Task: estimate the PBE result for the (112̄0) face of wurtzite AlAs (4.0 Å film).
Answer: average nearest-neighbor distance 2.419 Å, film thickness t from the outermost nuclear positions 2.451 Å and minimum interatomic distance 2.419 Å